Computed values

* Zr2S2SeTe (Pm, monoclinic): r²SCAN+D3(BJ)-ATM atomic volume 26 A^3/atom